Formula; Case; Theory; Mean in-plane stiffness (2D Young's modulus) [N/m]
BN; sheet; PET-OMat-S (machine-learned potential); 271.6
AlBN2; sheet; PBE+D3; 151.5